Relaxed structures from a DFT study of Te on P's site at the P core of the 30° Shockley partial in InP (F-43m)

They can include metastable forms and reference structures, such as a clean host or a free molecule. Learned potentials proposed many of the starting structures, and made any amorphous part.

The defect in the dipole's cell (In288P287Te, charge +1), relaxed in r2SCAN:
576
Lattice="22.3452 -20.4671 0.9988 21.172 20.4671 -0.9253 0 0 16.707" pbc="T T T"
P 13.013 9.786 -0.407
In 27.553 7.248 -0.25
P 27.528 9.799 -0.251
In 15.44 10.624 -0.279
In 29.924 10.678 -0.335
P 15.47 13.19 -0.255
P 17.898 6.383 -0.229
P 25.155 6.384 -0.188
In 20.314 7.228 -0.19
P 20.293 9.785 -0.208
In 22.706 10.639 -0.201
P 22.717 13.196 -0.163
In 17.896 14.035 -0.175
In 25.127 14.057 -0.197
In 25.218 3.832 -0.129
P 17.962 16.597 -0.081
P 25.171 16.614 -0.109
In 20.391 17.463 -0.056
P 13.322 -0.448 0.048
In 15.722 0.428 0.009
In 22.965 0.421 0.032
In 28.007 -2.996 0.243
In 13.488 -2.992 0.276
P 30.532 -7.239 0.393
P 32.971 -3.759 0.374
In 11.133 -6.376 0.469
In 32.95 -6.354 0.486
P 11.082 -3.812 0.451
P 8.739 -7.247 0.627
In 6.412 -2.995 0.736
In 35.42 -3.025 0.808
P 6.598 -0.429 0.863
In 4.198 0.44 0.964
P 42.921 -0.445 1.115
P 35.72 -0.458 1.181
In 40.543 0.433 1.174
P 4.423 2.993 1.241
In 6.859 3.859 1.288
P 6.923 6.412 1.413
In 35.996 3.936 1.47
P 35.987 6.465 1.538
In 33.558 0.679 1.582
In 9.369 7.195 1.609
P 11.88 2.943 1.718
P 33.574 3.159 1.694
In 31.152 7.302 1.714
P 31.14 9.841 1.737
In 11.8 10.653 1.664
In 14.305 3.827 1.845
P 14.248 6.385 1.764
P 28.768 6.409 1.837
In 16.673 7.225 1.849
P 16.66 9.786 1.821
In 26.311 10.632 1.845
P 19.191 2.976 1.95
In 28.8 3.862 1.879
P 21.529 6.378 1.905
In 23.935 7.229 1.897
P 23.906 9.782 1.886
In 19.081 10.631 1.879
P 19.102 13.191 1.914
P 26.3 13.182 1.887
In 21.519 14.047 1.933
P 26.428 2.972 1.967
In 21.598 3.824 1.97
P 21.578 16.606 2.024
In 23.994 17.482 1.999
P 16.945 -0.427 2.114
P 24.204 -0.44 2.12
P 31.396 -0.434 2.095
In 19.343 0.425 2.099
In 26.595 0.423 2.101
In 21.948 -16.614 2.246
In 12.309 0.463 2.183
P 19.531 -17.478 2.286
P 22.013 -14.057 2.332
In 24.432 -13.204 2.341
P 19.597 -7.232 2.347
In 22.007 -6.388 2.336
P 21.944 -3.834 2.258
In 17.092 -2.978 2.272
In 24.353 -2.993 2.274
In 17.228 -13.171 2.382
P 17.215 -10.626 2.414
P 24.454 -10.645 2.371
In 19.626 -9.783 2.368
In 26.876 -9.807 2.418
P 26.87 -7.243 2.387
In 14.752 -6.391 2.423
P 14.695 -3.838 2.361
P 29.258 -3.832 2.366
In 31.685 -2.996 2.424
In 12.374 -9.777 2.532
P 12.344 -7.227 2.55
In 29.292 -6.404 2.463
P 31.732 -10.691 2.561
P 34.165 -7.231 2.604
In 7.529 -6.446 2.739
In 9.948 -3.22 2.658
In 36.6 -6.421 2.823
P 7.522 -3.9 2.824
P 36.649 -3.847 2.909
In 39.098 -3.016 3.006
In 7.525 0.536 3.04
P 3.006 -0.424 3.069
In 0.609 0.433 3.134
P 39.29 -0.452 3.229
In 36.939 0.479 3.299
P 8.052 3.017 3.411
Te 10.027 -0.534 3.497
P 37.108 3.017 3.552
In 34.785 7.289 3.643
P 10.575 6.296 3.726
In 10.558 3.7 3.754
In 32.329 3.955 3.802
P 32.368 6.48 3.794
In 12.994 7.194 3.835
P 13.007 9.775 3.773
In 29.926 10.659 3.84
P 17.898 6.381 3.95
In 27.548 7.248 3.928
P 27.526 9.796 3.926
In 15.432 10.624 3.899
P 15.459 13.196 3.923
P 15.553 2.964 3.961
P 29.996 3.008 3.984
In 17.965 3.826 4.024
In 25.211 3.832 4.046
P 25.152 6.383 3.985
In 20.314 7.226 3.989
P 20.291 9.782 3.969
In 22.704 10.634 3.979
P 22.712 13.191 4.016
In 17.888 14.036 4.001
In 25.121 14.051 3.99
P 22.82 2.97 4.066
P 17.946 16.6 4.094
P 25.163 16.608 4.076
In 20.375 17.466 4.118
P 27.795 -0.452 4.214
P 20.586 -0.435 4.184
In 15.806 0.419 4.238
In 22.976 0.419 4.185
In 30.147 0.473 4.158
P 23.133 -17.476 4.33
In 25.56 -16.618 4.336
In 20.721 -2.986 4.334
In 18.357 -16.603 4.385
P 25.632 -14.058 4.43
In 20.815 -13.198 4.425
P 23.221 -7.239 4.431
In 18.381 -6.389 4.433
P 18.321 -3.837 4.353
P 25.584 -3.843 4.38
In 28 -3.006 4.43
P 13.426 -0.434 4.352
P 18.399 -14.049 4.464
In 28.058 -13.215 4.503
P 20.825 -10.642 4.455
P 28.09 -10.65 4.52
In 16.006 -9.791 4.51
In 23.24 -9.797 4.455
P 15.978 -7.244 4.494
In 25.639 -6.404 4.464
In 13.518 -2.993 4.467
P 13.598 -10.641 4.591
In 30.52 -9.818 4.632
P 30.528 -7.239 4.575
P 32.971 -3.77 4.574
In 11.175 -6.467 4.705
In 32.949 -6.367 4.671
P 8.751 -7.267 4.809
P 11.157 -3.929 4.766
In 6.396 -2.988 4.949
In 35.419 -3.012 4.997
P 6.504 -0.427 5.163
In 4.128 0.443 5.222
P 42.876 -0.438 5.268
In 40.489 0.434 5.336
P 35.685 -0.442 5.363
P 4.403 2.995 5.435
In 6.843 3.845 5.515
P 6.917 6.401 5.607
In 35.984 3.93 5.671
P 35.98 6.461 5.725
In 9.363 7.189 5.789
In 11.797 10.65 5.843
In 33.529 0.68 5.885
P 11.841 2.867 5.904
P 33.559 3.162 5.891
P 14.232 6.342 5.939
In 31.143 7.293 5.898
P 31.14 9.827 5.912
In 14.276 3.77 6.018
P 28.758 6.404 6.012
In 16.655 7.206 6.024
P 16.65 9.771 5.994
In 26.315 10.632 6.024
P 19.209 2.977 6.124
P 26.412 2.968 6.141
In 21.612 3.828 6.149
In 28.782 3.861 6.076
P 21.536 6.38 6.081
In 23.942 7.229 6.076
P 23.91 9.781 6.063
In 19.071 10.62 6.054
P 19.092 13.181 6.086
P 26.309 13.181 6.065
In 21.507 14.039 6.109
P 21.557 16.597 6.195
In 23.97 17.47 6.179
P 17.053 -0.444 6.298
P 24.171 -0.447 6.291
P 31.361 -0.449 6.282
In 19.424 0.43 6.278
In 26.551 0.418 6.276
In 21.933 -16.614 6.424
P 21.937 -3.838 6.434
In 17.132 -2.995 6.449
P 19.514 -17.479 6.466
P 22.003 -14.057 6.509
In 24.424 -13.206 6.52
P 24.448 -10.646 6.548
In 19.621 -9.787 6.546
P 19.591 -7.235 6.525
In 22.001 -6.393 6.513
P 14.747 -3.872 6.526
In 24.345 -2.998 6.451
In 12.101 0.357 6.458
In 17.221 -13.176 6.565
P 17.21 -10.63 6.594
In 26.871 -9.81 6.603
P 26.863 -7.246 6.568
In 14.784 -6.419 6.598
In 29.285 -6.408 6.648
P 29.247 -3.836 6.552
In 31.676 -3.007 6.625
P 31.729 -10.697 6.738
In 12.399 -9.867 6.711
P 12.408 -7.34 6.732
P 34.163 -7.236 6.787
In 7.541 -6.441 6.913
In 9.949 -3.117 6.905
In 36.592 -6.408 7.004
P 7.537 -3.898 7.011
P 36.633 -3.835 7.101
In 39.083 -3.008 7.184
P 2.912 -0.437 7.269
In 0.541 0.44 7.303
In 7.663 0.43 7.299
P 39.259 -0.445 7.405
In 36.891 0.465 7.537
P 8.085 2.956 7.595
P 9.939 -0.643 7.729
P 37.091 3.013 7.748
In 34.78 7.268 7.847
In 10.568 3.711 7.936
P 10.578 6.301 7.901
P 13.007 9.773 7.949
In 32.321 3.953 8.013
P 32.355 6.481 7.971
In 12.997 7.194 8.007
In 29.92 10.648 8.015
P 15.565 2.965 8.13
P 17.901 6.382 8.122
In 27.551 7.237 8.115
P 20.29 9.782 8.145
P 27.524 9.784 8.104
In 15.431 10.621 8.072
P 15.46 13.19 8.091
P 22.827 2.969 8.249
P 29.983 3 8.156
In 17.976 3.828 8.193
In 25.22 3.827 8.236
P 25.153 6.378 8.165
In 20.317 7.226 8.163
In 22.703 10.632 8.155
P 22.707 13.187 8.191
In 17.886 14.032 8.174
In 25.116 14.043 8.164
P 25.143 16.595 8.248
In 30.097 0.46 8.329
P 17.945 16.593 8.261
In 20.368 17.463 8.293
P 13.527 -0.495 8.418
P 27.741 -0.455 8.376
P 20.601 -0.435 8.39
In 15.863 0.428 8.363
In 22.988 0.419 8.383
P 23.117 -17.473 8.508
In 25.544 -16.609 8.524
P 18.332 -3.842 8.547
In 20.729 -2.987 8.519
In 18.333 -16.605 8.568
P 18.392 -14.051 8.645
P 25.624 -14.053 8.611
In 20.806 -13.199 8.604
P 20.818 -10.643 8.634
In 23.233 -9.799 8.634
P 23.213 -7.242 8.61
In 18.388 -6.394 8.62
In 25.63 -6.406 8.643
P 25.569 -3.848 8.559
In 13.56 -3.043 8.624
In 27.982 -3.001 8.613
In 28.057 -13.225 8.697
P 28.089 -10.659 8.703
In 16.005 -9.798 8.697
P 15.987 -7.25 8.687
P 13.605 -10.663 8.799
In 30.518 -9.822 8.809
P 30.528 -7.243 8.753
In 11.191 -6.57 8.833
P 11.24 -4.063 8.843
P 32.979 -3.768 8.758
In 32.948 -6.357 8.851
P 8.749 -7.282 8.981
In 6.368 -2.99 9.118
In 35.419 -2.937 9.191
P 6.419 -0.44 9.327
P 42.867 -0.443 9.448
In 4.078 0.457 9.379
In 40.494 0.433 9.495
P 35.588 -0.388 9.573
P 4.406 2.998 9.609
In 6.875 3.793 9.696
P 6.926 6.363 9.788
In 35.927 3.899 9.871
P 35.978 6.44 9.921
P 9.989 -0.658 9.986
In 9.363 7.185 9.966
In 11.796 10.65 10.019
P 11.901 2.902 10.061
P 33.522 3.13 10.055
P 14.251 6.372 10.112
In 31.141 7.304 10.075
P 31.14 9.837 10.09
In 14.308 3.81 10.188
P 28.765 6.391 10.196
In 16.672 7.221 10.199
P 16.657 9.782 10.168
P 23.914 9.785 10.239
In 19.077 10.628 10.231
In 26.32 10.64 10.2
P 26.32 13.19 10.235
P 19.205 2.979 10.301
P 26.43 2.968 10.33
In 21.61 3.827 10.326
In 28.815 3.839 10.278
P 21.537 6.381 10.258
In 23.944 7.231 10.254
P 19.092 13.187 10.263
In 21.508 14.042 10.285
P 31.262 -0.462 10.388
In 12.272 0.378 10.443
P 21.553 16.598 10.371
In 23.964 17.471 10.351
P 17.017 -0.434 10.484
P 24.181 -0.445 10.49
In 19.398 0.43 10.468
In 26.567 0.417 10.471
P 19.508 -17.481 10.639
In 21.922 -16.611 10.602
P 21.936 -3.838 10.622
In 17.13 -2.985 10.63
In 24.343 -2.997 10.634
P 21.999 -14.055 10.686
In 17.211 -13.182 10.749
In 24.418 -13.205 10.7
P 24.443 -10.647 10.726
In 19.618 -9.789 10.729
P 26.855 -7.253 10.744
P 19.592 -7.237 10.713
In 22.001 -6.393 10.695
P 14.749 -3.865 10.722
P 29.229 -3.852 10.725
In 33.5 0.665 10.687
P 17.209 -10.634 10.782
In 26.866 -9.814 10.781
In 14.777 -6.412 10.78
In 29.276 -6.415 10.821
In 9.998 -3.11 10.849
In 31.641 -2.973 10.772
P 31.729 -10.701 10.914
In 12.396 -9.847 10.906
P 12.397 -7.317 10.926
P 34.165 -7.235 10.962
In 7.551 -6.414 11.083
In 36.597 -6.413 11.171
P 7.575 -3.87 11.159
P 36.656 -3.847 11.256
In 7.878 0.347 11.336
In 39.104 -3.016 11.36
P 2.891 -0.438 11.435
In 0.528 0.443 11.485
P 39.344 -0.465 11.58
In 36.966 0.379 11.657
P 8.156 2.894 11.763
P 37.097 2.955 11.911
In 34.78 7.296 12.022
In 10.611 3.71 12.099
P 10.591 6.302 12.071
P 13.012 9.78 12.124
In 32.381 4.002 12.175
P 32.355 6.524 12.159
In 13.005 7.202 12.181
In 15.437 10.625 12.248
In 29.926 10.669 12.19
P 15.559 2.976 12.308
P 30.047 2.972 12.342
P 17.903 6.384 12.3
P 25.158 6.381 12.343
In 20.318 7.228 12.34
In 27.556 7.246 12.286
P 20.294 9.785 12.321
P 27.53 9.796 12.28
In 22.707 10.637 12.33
P 15.463 13.192 12.267
In 25.125 14.055 12.332
P 22.824 2.972 12.428
In 17.971 3.828 12.371
In 25.22 3.828 12.41
P 22.715 13.193 12.365
In 17.889 14.034 12.356
P 17.951 16.594 12.449
P 25.168 16.607 12.41
In 15.765 0.428 12.529
In 30.132 0.397 12.521
In 20.376 17.463 12.476
P 27.754 -0.455 12.582
P 13.39 -0.446 12.59
P 20.586 -0.431 12.576
In 22.978 0.421 12.569
P 23.118 -17.471 12.68
In 18.317 -16.619 12.739
In 25.549 -16.61 12.696
P 18.322 -3.832 12.734
P 25.57 -3.849 12.739
In 20.722 -2.983 12.703
P 18.394 -14.062 12.821
P 25.627 -14.052 12.786
In 20.804 -13.203 12.783
P 20.819 -10.647 12.814
In 23.233 -9.8 12.813
P 23.215 -7.243 12.79
In 18.382 -6.384 12.801
In 25.631 -6.405 12.82
In 13.508 -2.997 12.778
In 27.983 -3.003 12.787
In 28.063 -13.231 12.864
P 28.094 -10.662 12.874
In 16.006 -9.782 12.878
P 15.979 -7.235 12.873
P 30.534 -7.238 12.924
P 32.988 -3.742 12.908
P 13.604 -10.634 12.992
In 30.521 -9.817 12.983
In 11.165 -6.431 12.984
In 32.95 -6.335 13.018
P 11.144 -3.897 12.972
P 8.754 -7.258 13.152
In 6.398 -2.963 13.271
In 35.455 -2.989 13.352
P 6.521 -0.413 13.402
In 4.153 0.44 13.488
In 33.597 0.661 13.494
P 42.887 -0.444 13.649
In 40.51 0.428 13.698
P 35.833 -0.48 13.79
P 4.425 2.989 13.769
In 6.897 3.773 13.837
P 6.936 6.351 13.946
In 35.963 3.915 14.008
P 35.992 6.453 14.085
In 9.368 7.185 14.132
P 9.806 -0.571 14.212
P 11.897 2.923 14.246
P 33.58 3.108 14.227
In 11.797 10.654 14.191
P 14.252 6.377 14.289
In 31.144 7.321 14.26
P 16.66 9.786 14.346
P 31.137 9.857 14.274
In 14.302 3.814 14.368
In 28.821 3.846 14.402
P 21.535 6.38 14.436
P 28.769 6.4 14.369
In 16.673 7.225 14.375
In 23.942 7.231 14.428
P 23.913 9.785 14.416
In 19.081 10.63 14.407
In 26.318 10.641 14.375
P 19.101 13.19 14.441
P 26.314 13.192 14.41
P 19.196 2.979 14.481
P 26.435 2.973 14.503
In 21.602 3.825 14.504
In 21.518 14.047 14.46
P 21.577 16.604 14.549
In 23.994 17.475 14.518
P 16.954 -0.425 14.65
P 31.5 -0.379 14.601
In 12.068 0.378 14.631
In 19.352 0.428 14.64
P 24.184 -0.441 14.673
In 26.57 0.423 14.656
P 19.516 -17.482 14.81
In 21.929 -16.613 14.776
P 21.938 -3.835 14.801
In 17.093 -2.976 14.806
In 24.346 -2.994 14.812
P 22.006 -14.057 14.862
In 17.223 -13.174 14.919
In 24.424 -13.203 14.874
P 24.452 -10.643 14.901
In 19.623 -9.783 14.905
In 26.874 -9.802 14.948
P 19.593 -7.231 14.889
P 26.872 -7.239 14.916
In 22.003 -6.389 14.872
P 14.696 -3.829 14.889
P 29.266 -3.825 14.891
In 31.678 -2.921 14.928
P 17.215 -10.627 14.957
In 14.757 -6.38 14.955
In 29.294 -6.394 14.991
In 9.917 -2.939 15.035
P 31.731 -10.7 15.088
In 12.376 -9.777 15.076
P 12.354 -7.231 15.089
P 34.165 -7.231 15.131
In 7.543 -6.415 15.252
P 7.557 -3.876 15.328
In 36.603 -6.431 15.355
P 36.663 -3.867 15.444
In 39.103 -3.012 15.544
In 7.887 0.408 15.498
P 2.977 -0.431 15.588
In 0.592 0.436 15.663
P 39.347 -0.459 15.793
In 36.995 0.462 15.846
P 8.123 2.947 15.958
P 37.122 3.007 16.079
In 34.779 7.307 16.174
In 10.585 3.736 16.257
In 32.362 3.949 16.289
P 10.589 6.321 16.253
P 32.369 6.482 16.325
In 13.007 7.209 16.356
P 15.547 2.977 16.49
P 30.02 3.009 16.511
In 30.195 0.465 16.627
P 22.822 2.972 16.603
In 17.962 3.826 16.551
P 20.569 -0.431 16.739
P 27.826 -0.441 16.742
P 23.133 -17.474 16.852
In 18.357 -16.604 16.916
In 25.563 -16.617 16.856
P 18.308 -3.829 16.899
P 25.591 -3.838 16.911
In 20.711 -2.982 16.873
P 18.407 -14.051 16.995
P 25.634 -14.057 16.958
In 20.818 -13.197 16.958
In 28.064 -13.22 17.013
P 28.094 -10.653 17.042
P 20.829 -10.641 16.988
In 16.001 -9.776 17.046
In 23.243 -9.794 16.987
P 15.968 -7.227 17.038
P 23.227 -7.237 16.963
In 18.375 -6.382 16.972
In 25.643 -6.398 16.992
P 13.592 -10.617 17.145
In 30.523 -9.819 17.157
